Simulation summary

## WSO6 in P4mm, tetragonal
LDA+U results
remark: doubtful: it relaxed to a cell whose proportions differ from the given one's by over 8%
conduction-band effective mass: 2.10 mₑ

## WMoS2Se2 in P3m1, +1.5% biaxial strain in the (0001) plane, other dimensions held
vdW-DF-C09 results
remark: doubtful
conduction-band effective mass: 0.74 mₑ

## SnGeBi4Te8, ultrathin sheet
revTPSS results
conduction-band effective mass: 0.10 mₑ

## silicon carbide in P-6m2, hexagonal, (0001) in-plane biaxial strain of +3.6%, no out-of-plane cell relaxation
r2SCAN+rVV10 results
conduction-band effective mass: 0.39 mₑ
expt.: unstrained SiC (α, wurtzite, P63mc): electron mass 0.6 m_e